Simulation summary

When tetragonal ScRh₂NiB (space group P4/mmm) (+3% biaxial strain in the (110) plane, other dimensions held) is calculated with TPSS, the D(E) averaged from about 0.2 eV below to about 0.2 eV above E_F is 0.069 states/eV per atom.
We ran DFT (PBEsol) on trigonal K₃HCl₂ (space group P3̄m1) (on the lattice of Rb3HCl2) (remark: without LO-TO splitting) and found that its top zone-centre optical mode is 519 cm^-1.
When rhombohedral Hf₂WAl₃ (space group R3̄m) (+3% uniaxial strain along [0001]) is calculated with DFT (PBEsol) (remark: without LO-TO splitting), the top zone-centre optical mode is 500 cm^-1.
When Ti4NiGaC2 (space group P-6m2) is calculated with vdW-DF-cx, the D(E) averaged from about 0.2 eV below to about 0.2 eV above E_F is 0.492 states/eV per atom.
We ran DFT (PBEsol) on Ga2AlP3 (space group I-4m2) (at 1.5 GPa) and found that its computed minimum direct band gap is 1.648 eV.
We ran HSE06+BSE on rhombohedral Mg₂HfTiO₆ (space group R3) and found that its binding energy E_bind of the lowest momentum-direct exciton is 1.238 eV, its energy of the lowest optically active exciton is 4.453 eV and its refractive index at 589 nm including excitonic effects is 2.119.
When Cd4MgSTe4 (space group R3m) is calculated with DFT (PBEsol), the lowest optical phonon frequency at Γ (imaginary shown as negative) is 20.60 cm^-1.
We ran DFT (PBEsol) on tetragonal Mg₂SnSiN₄ (space group I4̄2m) (at 8 GPa) and found that its lowest optical phonon frequency at Γ (imaginary shown as negative) is 198.2 cm^-1, its average high-frequency dielectric constant is 5.274, its directionally averaged long-wavelength refractive index is 2.296 and its refractive index difference n_e − n_o is -0.181.
When rhombohedral NaGaIn₂Br₆ (space group R3̄) is calculated with hybrid DFT (HSE06), the lowest optical phonon frequency at Γ (imaginary shown as negative) is 36.09 cm^-1.
We ran hybrid DFT (HSE06) on SnPbGe2Te6 (space group P312) (remark: doubtful: it includes the strain energy of another functional's geometry) and found that its formation energy per atom is -0.2 eV atom⁻¹.
We ran DFT (r2SCAN) on L12 NbRh₃ (+1.5% biaxial strain in the (110) plane) and found that its D(E) averaged from about 0.2 eV below to about 0.2 eV above E_F is 0.546 states/eV per atom, its average v_F is 5.332 10⁵ m/s, its strain energy E_s is 11.17 meV per atom and its mean biaxial stress (tension positive) is 8.040 GPa.
We ran DFT (PBEsol) on rhombohedral NaScTe₂ (space group R3̄m) and found that its lowest optical phonon frequency at Γ (imaginary shown as negative) is 92.59 cm^-1.
We ran PET-MAD-S 1.6 (machine-learned potential) on tetragonal Si₅Sn (space group I4̄m2) and found that its second-order elastic constant C44 is 56.85 GPa, its Poisson's ratio (Voigt–Reuss–Hill average) is 0.253, its Vickers hardness (empirical model) is 6.862 GPa, its longitudinal wave velocity of the polycrystalline aggregate is 6.544 km/s, its polycrystalline transverse sound velocity is 3.762 km/s and its Θ_D (elastic) is 441.7 K.
When monoclinic HfZrPt₂Se₄Te₄ (space group Cm) is calculated with r²SCAN+D3(BJ), the D_calc is 7.969 g/cm^3, the average nearest-neighbour interatomic distance is 2.668 Å, the lattice constant a is 24.86 Å, the lattice parameter b is 3.866 Å, the lattice parameter c is 6.690 Å and the angle β between the conventional lattice vectors a and c is 105.6 °.
We ran DFT (PBEsol) on trigonal GaAl₂PSb₂ (space group P3m1) and found that its compression modulus is 58 GPa.
We ran DFT (PBEsol) on Na2ThBr2I4 (space group C2/m) (remark: doubtful) and found that its harmonic average of the effective mass of holes over crystal directions is 1.744 m₀.